First-principles data

Within r²SCAN+rVV10, the band of the rock of CH3 bonded to N (mixed with the rock of CH3 bonded to C; rock of CH2 bonded to C and N; the lower in wavenumber of 2 such; 4 modes per cell) at the reacting site before the step (O)2Hf(NEtMe)2* + H2O → (O)2Hf(NEtMe)(OH)* + HNEtMe (earlier: Hf(NEtMe)4 binds at O-H and loses NEtMe as HNEtMe, then the grafted group loses NEtMe as HNEtMe to another O-H) on amorphous SiO2 slab bearing 4.1 OH per square nanometer of surface (1.5 nm² per periodic cell) (remark: one small patch, and a learned potential made the glass) is found to have a participation of the named motion in the band of 47 %.
Within r²SCAN+rVV10, the band of the B-Cl stretch of Cl bonded to B (mixed with the Si-B stretch of B bonded to two Cl and Si; one mode per cell) at the reacting site after the step BCl3(g) → BCl2* + Cl* (at the two atoms of one dimer (bare Si and bare Si)) on otherwise hydrogen-saturated 2×1 silicon (001) surface (2.4 nm² per periodic cell) (remark: the product may have lower forms) is found to have a participation of the named motion in the band of 51 %.